Within DFT (r2SCAN), a ruthenium dopant on an aluminum site in rhombohedral LaAlO3 (R-3c) (1 out of 8) is found to have a net spin magnetization integrated over the cell of 1 Bohr magnetons.

monoclinic Cd4HgS2Se3 (Cm) was studied in DFT-PBEsol, where its CBM effective mass equals 0.04 mₑ.

Within SevenNet-l3i5 (machine-learned potential), Hf3Zr3TiN7 (I4mm) is found to have a bulk elastic modulus of 253 GPa.

A two-dimensional (2D) nanosheet of trigonal tin platinum selenide (SnPt2Se6) (P-31m) (1L) was studied in rev-vdW-DF2, where its CBM effective mass equals 0.58 mₑ.